How well do first-principles methods describe ZrSiO4 (I41/amd)?

Density: calculated: HSE 4.66 g/cm³; PBE0 4.66 g/cm³; GGA-PBEsol 4.644 g/cm³; r2SCAN+D4 4.66 g/cm³; r2SCAN0 4.71 g/cm³; r2SCANh 4.67 g/cm³; GGA-PBE 4.529 g/cm³; r2SCAN+rVV10 4.66 g/cm³; LDA 4.759 g/cm³; r²SCAN 4.63 g/cm³ | expt.: 4.7 g/cm³ (zircon, mineral); 4.6 g/cm³ (zircon, pycnometry); 4.56 g/cm³ (zircon); 4.68 g/cm³ (zircon (high))
Thermal expansion at 300 K: calculated: a learned potential, quasi-harmonic to first order, on a structure that the potential relaxed and DFT didn't 2.5 10⁻⁶/K; fully quasi-harmonic phonons in HSE06 (with r2SCAN's k-mesh correction) 2.9 10⁻⁶/K; r2SCAN, quasi-harmonic to first order 2.9 10⁻⁶/K; GGA-PBEsol 2.753 10⁻⁶/K; first-order quasi-harmonic phonons in HSE06 (with r2SCAN's k-mesh correction) 2.9 10⁻⁶/K; PBEsol, quasi-harmonic to first order 2.8 10⁻⁶/K; LDA 2.318 10⁻⁶/K; r²SCAN 2.9 10⁻⁶/K; PET-OMAD-S (machine-learned potential) 2.798 10⁻⁶/K | expt.: 4.62 10⁻⁶/K (zircon, 298 to 1273 K)
Longitudinal speed of sound: calculated: GGA-PBEsol 8.76 km/s; r2SCAN, from the elastic constants 8.92 km/s; LDA 8.918 km/s; PET-OMAD-S (machine-learned potential) 8.603 km/s; HSE 8.941 km/s; rigid-ion Morse (force field) 9.418 km/s; MACE-MPA-0+D3(BJ) (machine-learned potential) 8.589 km/s; r²SCAN 8.947 km/s; SevenNet-0 (machine-learned potential) 8.493 km/s | expt.: 8.935 km/s (zircon, single crystal, 298 K, Hill average from single-crystal elastic constants, ultrasonic pulse)
Lattice constant c: calculated: RPBE 6.053 Å; LDA 5.949 Å; PBE+D3 6.006 Å; MS2 5.977 Å; revTPSS 6.002 Å; GGA-PBEsol 5.986 Å; GGA-PBE 6.03 Å; r2SCANh 5.975 Å; optB88-vdW 6.031 Å; r2SCAN+D4 5.981 Å; vdW-DF2 6.123 Å; PBE0 5.97 Å; r²SCAN 5.996 Å; HSE 5.972 Å | expt.: 6.006 Å (zircon, natural, annealed 1 h at 1100 C in borate flux, X-ray powder diffraction); 5.979 Å (zircon, synthetic); 5.99 Å (zircon)
Poisson's ratio: calculated: MACE-MPA-0+D3(BJ) (machine-learned potential) 0.305; LDA 0.304; MS2 0.299; PBE+D3 0.298; PBE0 0.297; SCAN 0.303; SevenNet-0 (machine-learned potential) 0.305; vdW-DF3-opt2 0.298; r2SCANh 0.297; revTPSS 0.299; GGA-PBE 0.295; GGA-PBEsol 0.301; HSE 0.296; r2SCAN+D4 0.297 | expt.: 0.25 (zircon, 298 K)
Lattice thermal conductivity at 300 K: calculated: PET-OMat-S+D3(BJ) (machine-learned potential) 19.36 W/(m K); Boltzmann equation in r2SCAN 21.52 W/(m K); PET-OMAD-S (machine-learned potential) 20.99 W/(m K); Boltzmann equation in the hybrid HSE06 20.84 W/(m K); Slack's formula on r2SCAN's elastic constants 15.5 W/(m K); PET-MAD-S 1.6+D3(BJ) (machine-learned potential) 23.42 W/(m K); Boltzmann equation in PET-MAD, on a structure that the potential relaxed and DFT didn't, by the Boltzmann equation in a learned potential 23.39 W/(m K); GGA-PBEsol 20.96 W/(m K); Boltzmann equation in the hybrid HSE06, by the Boltzmann equation in HSE06 20.85 W/(m K); r²SCAN 22.19 W/(m K) | expt.: 0.05 W/(cm K), or 5 W/(m K) (thermal conductivity, zircon, ceramic); 5.02 W/(m K) (thermal conductivity, zircon, ceramic, 298 K); 6 W/(m K) (thermal conductivity, zircon)